## Ca2Ag7Al3 (space group P2/m)
r²SCAN results
elastic tensor component C46: 1.6 GPa